PET-OMat-S+D3(BJ) (machine-learned potential) predicts that zinc blende gallium mononitride (-0.8% uniaxial strain parallel to [110]) has an energy relative to the unstrained cell of 0.600 meV/atom and a uniaxial stress, positive in tension of -2.200 GPa.